Simulation summary

- ordered Ca$_3$GeSe$_{1.5}$S$_{2.5}$ (R3m, #160): an optimally tuned hybrid (PBE-based) tuned share of exact exchange at short range 36.0 %, spread of the Wannier function that it's tuned on 3.99 Å²
- As$_2$Au$_3$K$_3$ (R$\bar{3}$m, #166): an optimally tuned hybrid (PBE-based) tuned share of exact exchange at short range 24.1 %, spread of the Wannier function that it's tuned on 3.91 Å²
- AlGaO$_3$ (R$\bar{3}$, #148): an optimally tuned hybrid (PBE-based) tuned share of exact exchange at short range 30.5 %, spread of the Wannier function that it's tuned on 0.86 Å²
- AsO$_6$Sb$_3$ (R$\bar{3}$m, #166): an optimally tuned hybrid (PBE-based) tuned share of exact exchange at short range 38.7 %, spread of the Wannier function that it's tuned on 3.27 Å²
- Al$_2$Ga$_4$O$_9$ (P$\bar{3}$c1, #165): an optimally tuned hybrid (PBE-based) tuned share of exact exchange at short range 26.6 %, spread of the Wannier function that it's tuned on 1.19 Å²
- CdO$_6$SnTe (P312, #149): an optimally tuned hybrid (PBE-based) tuned share of exact exchange at short range 25.0 %, spread of the Wannier function that it's tuned on 0.87 Å²
- fergusonite LaNbO4 (C2/c): an optimally tuned hybrid (PBE-based) tuned share of exact exchange at short range 23.3 %, spread of the Wannier function that it's tuned on 1.12 Å²